DFT results

formula & case & method & remark & binding energy (positive if bound) relative to 2 separate atoms of interstitial H 6.3 Å into the amorphous In₃GaZn₂O₈, Fermi level at the VBM of amorphous In₃GaZn₂O₈ [eV] & EB (bound if positive) relative to 2 separate interstitial H atoms at 6.3 Å in a-In₃GaZn₂O₈, for EF = E_midgap(a-In₃GaZn₂O₈) [eV] \\
\hline
V_O with 2 added H near the a-HfO₂/a-In₃GaZn₂O₈ interface & 0.5 Å deep in a-In₃GaZn₂O₈, measured from interface 1 & HSE06 & one site in one model; a lower structure may be missing; the passivant doesn't stay bonded at the defect; a nearby site is lower; a lower state of another sort isn't counted; includes a wider rearrangement of the stack; not checked against measurements & -1.53 & -1.53 \\